monoclinic MnI2 (C2/m) (uniaxial strain ∥ [010]: +0.8%) was studied in rev-vdW-DF2, where its net magnetization equals 0.00 μ_B/atom.